Computed values

W self-adatom on W(110) with 25 at.% Au in the outermost layer
functional: r²SCAN+rVV10
remark: the added element's arrangement is assumed
closest W separation at the energetically most favourable adsorption site: 2.43 Å
height h at the preferred adsorption site, above the top atom of the clean surface: 1.43 Å
QTAIM (Bader) charge at the minimum-energy site: -0.02 e
absolute value of the Hirshfeld-projected spin moment on the adatom, most stable site: 0.00 μ_B

a single Fe adatom on bare WC(0001), ending in W
functional: r²SCAN+rVV10
shortest distance to an W atom at the transition state of the lowest-barrier hop: 2.46 Å
hTS of the easiest hop (zero at the clean surface's outermost atom): 1.94 Å
Bader charge at the saddle point for the most favorable hop: 0.03 e
absolute value of the Hirshfeld-projected spin moment on the adatom, easiest-hop TS: 3.01 μ_B